Compound & Space group & Case & Functional & Remark & Result \\
\hline
baddeleyite-type hafnia & - & C dopant on an O site adjacent to a H interstitial (C_O–Hᵢ) & r2SCAN meta-GGA & C_O–H_i(+7) may not be converged & metastable trap level Et − Ev (7+/6+) 1.29 eV \\
ordered Hf₀.₅Zr₀.₅O₂ & #7 & O vacancy defect adjacent to an O vacancy defect (VO–VO), alloy with ordered site occupancy & PBE0 & - & metastable trap level Et − Ev (0/-) 5.38 eV; metastable trap level Et − Ev (-/2-) 5.32 eV \\